Calculated properties

We ran hybrid DFT (HSE06) on the (10-10) surface plane of NbMnAs (P-62m) (thickness t = 16.7 Å) (remark: not the ground state) and found that its density of states within about 0.2 eV of the Fermi level is 0.391 states/eV per atom, its spin polarisation near the Fermi level is -2.87 % and its largest spin moment on one atom is 3.970 μB. When the (010) surface plane of LaPd8In2 (P-1) (thickness t = 12.3 Å) is calculated with N12, the density of states within about 0.2 eV of the Fermi level is 0.418 states/eV per atom. When the (010) surface of Ni3AgSn3 (Cm) (10.2 Å film) is calculated with DFT (r2SCAN), the density of states within about 0.2 eV of the Fermi level is 0.631 states/eV per atom. We ran DFT (r2SCAN) on Ta2Nb2CN3 (P-3m1) and found that its density of states within about 0.2 eV of the Fermi level is 0.369 states/eV per atom. We ran DFT (PBEsol) on the (100) surface plane of Mn2Fe3Ni2 (C2/m) (thickness t = 9.9 Å) (remark: not the ground state; doubtful) and found that its density of states within about 0.2 eV of the Fermi level is 1.389 states/eV per atom, its spin polarisation near the Fermi level is -4.63 % and its largest spin moment on one atom is 2.619 μB. We ran DFT (r2SCAN) on the (110) surface plane of ScIrBi (F-43m) (thickness t = 11.3 Å) and found that its density of states within about 0.2 eV of the Fermi level is 0.717 states/eV per atom. When the (100) surface of Nb2NiGe2 (C2/m) (8.6 Å film) is calculated with DFT (PBEsol), the density of states within about 0.2 eV of the Fermi level is 0.599 states/eV per atom. We ran rMS-RPBEl on the (10-10) surface plane of Pd6Ge2As (P-62m) (thickness t = 11.9 Å) and found that its density of states within about 0.2 eV of the Fermi level is 0.293 states/eV per atom. We ran LDA (VWN) on a (10-10) film of MgPd3Cu2 (about 7 Å thick ({211} on the underlying cubic axes), with Au for the outermost Cu) and found that its density of states within about 0.2 eV of the Fermi level is 0.333 states/eV per atom. We ran DFT (PBEsol) on a (10-10)-cut slab of Nb6CN2 (around 9 Å in thickness, indices relative to the ordered structure's axes, outermost Nb exchanged for Ta) and found that its density of states within about 0.2 eV of the Fermi level is 0.666 states/eV per atom. When the (11-20) surface of CoNi3 (P-6m2) (6.1 Å film) is calculated with DFT (PBEsol), the density of states within about 0.2 eV of the Fermi level is 1.536 states/eV per atom, the spin polarisation near the Fermi level is -75.61 % and the largest spin moment on one atom is 1.957 μB. We ran hybrid DFT (HSE06) on the (11-20) surface plane of Au5CuSn6 (P-31m) (thickness t = 11.2 Å) and found that its density of states within about 0.2 eV of the Fermi level is 0.334 states/eV per atom. We ran DFT-LDA on Pd2Cu7 (P-31m) and found that its density of states within about 0.2 eV of the Fermi level is 0.356 states/eV per atom. We ran hybrid DFT (HSE06) on the (010) surface plane of Hf3Ti2C2N3 (Imm2) (thickness t = 8.9 Å) (remark: doubtful) and found that its density of states within about 0.2 eV of the Fermi level is 0.174 states/eV per atom. When Ca3Pd4Sn2 (C2/m) is calculated with DFT (PBEsol) (remark: doubtful), the density of states within about 0.2 eV of the Fermi level is 0.428 states/eV per atom. We ran vdW-DF on the (010) surface plane of SrZn2Al5 (Immm) (thickness t = 14.6 Å) and found that its density of states within about 0.2 eV of the Fermi level is 0.370 states/eV per atom.